Calculated properties

1. amorphous Al2O3 with 7.2 OH per nm², MoCl5 adsorbed on a full inhibitor layer of pivalic acid (bound by tBuCOOH + OH* → C5H9O2* + H2O; 3.6 per nm²), less one molecule per cell,, 1.11 nm² cell: rev-vdW-DF2//r2SCAN+rVV10 (remark: not checked against measurements; one patch of a glass that a learned potential made; the slab has a lower form) molecular adsorption energy (negative if bound) -0.71 eV
2. clean ruthenium (0001) surface, tricarbonyl(trimethylenemethane)ruthenium adsorbed, 1.01 nm² cell: r2SCAN+rVV10 (remark: the adsorbed molecule has a nearly broken bond) molecular adsorption energy (negative if bound) -4.17 eV